First-principles data

formula & symmetry & theory & volume [Å³ per atom] \\
\hline
InGaAl2O6 & C2/c & r2SCAN & 11.6 \\